TASK gives Al3B3N3SbP2 (P31m) a median photon energy of the optical transitions of 6.380 eV.
HSE06+BSE predicts that CdBa2Se2F2 (No. 115) (+1.2% shear deformation between [100] and [001]) has a median photon energy of the optical transitions of 6.057 eV.
DFT (r2SCAN) gives NiN4H6O4 (No. 12) a median photon energy of the optical transitions of 6.087 eV.
DFT (PBEsol) gives KCsTeF6 (No. 149) a median photon energy of the optical transitions of 8.435 eV.
TPSS gives HfO3 (Cmcm) a median photon energy of the optical transitions of 9.559 eV.
B1WC predicts that GaAgSeSO8 (No. 12) (ordered C2/m structure with 100% unlike-atom pairs) has a median photon energy of the optical transitions of 11.92 eV.
DFT (r2SCAN) predicts that wurtzite-stannite copper zinc tin sulfide (8 GPa) has a median photon energy of the optical transitions of 5.293 eV.
HSE06+BSE gives magnesium telluride (No. 136) ([100] axis strained uniaxially by -1%) a median photon energy of the optical transitions of 4.382 eV.
rev-vdW-DF2 predicts that SnGeO3 (P-31m) has a median photon energy of the optical transitions of 4.686 eV.
DFT (r2SCAN) predicts that AlLaSe2 (No. 8) (3 GPa) has a median photon energy of the optical transitions of 3.180 eV.
r2SCAN+rVV10 gives CdMgSe2 (Pmmn) a median photon energy of the optical transitions of 4.755 eV.
HSE06+D3 predicts that α-carbon monoxide (No. 198) ([001] axis strained uniaxially by -1.2%) has a median photon energy of the optical transitions of 12.59 eV.
DFT (r2SCAN) gives MgSc2HfN4 (P2/m) a median photon energy of the optical transitions of 5.081 eV.
DFT (PBEsol) predicts that TiLi2Ag2S4 (No. 121) ([001] axis strained uniaxially by +2%) has a median photon energy of the optical transitions of 4.061 eV, an elastic strain energy of 0.767 meV per atom and an axial stress under uniaxial loading (tensile positive) of 0.676 GPa.
DFT (r2SCAN) gives SnRb2H5F (No. 107) (+2.25% strain along [100], no Poisson relaxation) a median photon energy of the optical transitions of 8.020 eV, an elastic strain energy of 0.423 meV per atom and an axial stress under uniaxial loading (tensile positive) of 0.574 GPa.
DD-RSH-CAM predicts that ordered Sn0.5Si2.5N4 (No. 6) (+6.75% shear deformation between [010] and [001]) has a median photon energy of the optical transitions of 11.98 eV.
DFT (LDA) gives TiSeS4 (P2/m) a median photon energy of the optical transitions of 1.814 eV.
DFT (PBEsol) predicts that InAl4As4Sb (I-4m2) has a median photon energy of the optical transitions of 3.866 eV.
rMS-RPBEl gives GaCsSe2 (No. 71) (8 GPa) a median photon energy of the optical transitions of 6.166 eV.
DFT (LDA) gives PbGe2Br6 (C2/m) a median photon energy of the optical transitions of 4.783 eV.
DFT (r2SCAN) gives Al4Ga2As3Sb3 (No. 156) a median photon energy of the optical transitions of 4.086 eV.
DFT (PBEsol) gives HfZr3O8 (I-42m) (-0.75% biaxial strain in the (100) plane) a median photon energy of the optical transitions of 8.250 eV, an elastic strain energy of 1.915 meV per atom and an average of the two in-plane principal stresses (tension taken as positive) of -3.342 GPa.
LAK gives Mg2PN3 (Cmc21) a median photon energy of the optical transitions of 10.29 eV.
DFT (PBEsol) gives LiRbGeF6 (No. 149) (biaxially strained by +3% in the (11-20) plane) a median photon energy of the optical transitions of 15.14 eV, an elastic strain energy of 2.841 meV per atom and an average of the two in-plane principal stresses (tension taken as positive) of 1.341 GPa.